Simulation summary

Formula, Method, Grain boundary expansion [Å], RA product [fΩ m²]
Ru (10-12) grain boundary with substitutional C at the loose site in a 2-fold supercell, r2SCAN meta-GGA, 0.556, 0.726